DFT results

| Formula | System | Functional | Result |
|---|---|---|---|
| the transition state in the aqueous oxidation of the Si-Si bond of SiH2-Si on an edge of a ten-atom cage cut from silicon and capped with H, as on a (100) face (a cluster model of silicon) by H2O2 with HCl | 3 further explicit waters, etchant at 1 mol/L, its parts already together, one-step oxidation; at this point: 2 Si-O bonds form, Si-Si breaks, O-O breaks and 2 H transfers | ωB97M-V/SMD//B3LYP-D4 | Wiberg bond index of the Si–Si bond to the leaving group 0.80; charge of the central Si in Knizia's intrinsic atomic orbital scheme 0.45 e; IAO charge q(Si) of the leaving atom 0.02 e; WBI(Si–O, forming) 0.35 |
| the second intermediate in the aqueous cleavage of the Si-Si bond of SiF3-SiF3 (a cluster model of silicon) by HF2⁻ | 3 further explicit waters, etchant at 1 mol/L, associative path; at this point: adduct | ωB97M-V/SMD//B3LYP-D4 | Wiberg bond index of the Si–Si bond to the leaving group 0.72; charge of the central Si in Knizia's intrinsic atomic orbital scheme 1.71 e; IAO charge q(Si) of the leaving atom 1.42 e |
| first transition state in the aqueous cleavage of the Si-Si bond of Si(OH)2-Si on an edge of a ten-atom cage cut from silicon and capped with H, as on a (100) face (a cluster model of silicon) by acid hydrolysis with H3O⁺ | 3 further explicit waters, etchant at 1 mol/L, direct path with no adduct; at this point: Si-O forms, Si-Si breaks and H transfer | ωB97M-V/SMD//B3LYP-D4 | Wiberg bond index of the Si–Si bond to the leaving group 0.28; charge of the central Si in Knizia's intrinsic atomic orbital scheme 1.45 e; IAO charge q(Si) of the leaving atom -0.40 e; WBI(Si–O, forming) 0.61 |
| first transition state in the aqueous oxidation of the Si-Si bond of SiH-Si at a corner of a ten-atom cage cut from silicon and capped with H, as on a (111) face (a cluster model of silicon) by ClO⁻ | 3 further explicit waters, etchant at 1 mol/L, multistep oxidation; at this point: Si-O forms | ωB97M-V/SMD//B3LYP-D4 | Wiberg bond index of the Si–Si bond to the leaving group 0.96; charge of the central Si in Knizia's intrinsic atomic orbital scheme 0.01 e; IAO charge q(Si) of the leaving atom 0.39 e |